DFT results

NiCO5 in P1, #1, O_i×, 35-atom supercell, referenced to the pure elements / rVV10 (remark: doubtful: a missing or small moment may come from starting with too little spin, or none) / formation energy: 1.18 eV
K2Sc2As2O in I4/mmm, #139, v_As×, 35-atom supercell, referenced to the pure elements / SevenNet-l3i5 (machine-learned potential) / formation energy: 2.27 eV
WMoSe2Te2, W_Mo× in a sheet, 36-atom supercell, referenced to the pure elements / hybrid DFT (HSE06) / formation energy: 0.53 eV
Ca3ZnAl3Ge2 in P-62m, #189, Zn_Ge×, 27-atom supercell, referenced to the pure elements / OFR2 (remark: doubtful: it includes the strain energy of another functional's geometry) / formation energy: 0.97 eV
ordered Mg0.75Zn0.25O in P-43m, #215, v_Zn×, 32-atom supercell, referenced to the pure elements / DFT (r2SCAN) / formation energy: 6.77 eV
Cu6NbWTe8 in P-4m2, #115, Cu_Te× (next to 3 Cu and 1 W), 32-atom supercell, referenced to the pure elements / DFT (r2SCAN) / formation energy: 2.78 eV
W4C3 in R-3m, neutral C interstitial, 28-atom cell, C-rich / MS-B86bl (remark: doubtful: it includes the strain energy of another functional's geometry) / formation energy: 0.45 eV
NpB2 in P6/mmm, #191, H_i×, B-rich limit, 24-atom supercell / DFT (r2SCAN) (remark: doubtful) / formation energy: 0.47 eV
Sr5Ga2Sb in Fmmm, neutral Sb-on-Ga antisite, 32-atom cell, from the pure elements / DFT (PBEsol) / formation energy: -1.77 eV
WTi8CrC10 in C2/m, neutral Cr-on-Ti antisite (site 3 of 4), 40-atom cell, from the pure elements / optB88-vdW (remark: doubtful: it includes the strain energy of another functional's geometry) / formation energy: 2.23 eV
NpAl3 in Pm-3m, neutral Np vacancy, 32-atom cell, Al-rich / rVV10 / formation energy: 1.66 eV
HfMoAs in P31m, #157, O_i×, 27-atom supercell, referenced to the pure elements / DFT (r2SCAN) (remark: doubtful) / formation energy: -1.63 eV